DFT results

Mo(OH)F₄* + H* -> MoF₄* + H₂O* on Mo (110)
functional: harmonic transition-state theory on optB88-vdW//rev-vdW-DF2
remark: the same calculation in rev-vdW-DF2 missed its lab check on barriers; a lower path, on which other bonds change too, may exist; a lower minimum than the products' lies just after the saddle
common logarithm of the rate constant of the back reaction in s⁻¹ per site, at 300 °C and unit coverages: 4.9